Calculated properties

With PBEsol+D3, we obtain for BeZn3Te3S [Cm, monoclinic] (remark: doubtful: it includes the strain energy of another functional's geometry) a mixing energy relative to BeZn3Te4 and BeZn3S4 in the I-42m structure of 32.20 meV/atom.